First-principles data

According to r2SCAN on r2SCAN+rVV10 geometries, an F atom (bonded to 2 Hf of the surface) of reacted F2 (split into 2 × F (on Hf)) on surface-fluorinated monoclinic HfO2(001) bearing 7.6 bridging fluorine atoms per square nanometer (θ = 0.95 nm⁻²) (remark: one of several forms of this termination; the surface is metastable, as it has a lower form; other products may be lower) has a ground-state QTAIM charge of F of -0.73 e, a Bader charge on F in the core-hole state, including the charge of the hole of 0.01 e and an adsorbate's uptake of Bader electrons in response to core ionisation (overstates the charge transfer) of 0.26.